According to r2SCAN+rVV10, the Al1 B2 O6 Sb1 (021) surface [C2/c, no. 15] has a surface formation energy of 0.6 J/m².
At the HSE06 level, scandium niobium oxide (ScNb3O6) [P6322, no. 182] shows an average volume per atom of 12 Å³ per atom.
At the r2SCAN+rVV10 level, As24 B22 Be1 Ge1 [P-42m, no. 111] shows a shear modulus μ of 126 GPa and an elastic modulus of 288 GPa.
According to r²SCAN, the (20-1) face of cesium thallium tin sulfide (CsTl3Sn4S6) [P21, no. 4] has a surface formation energy of 0.2 J/m².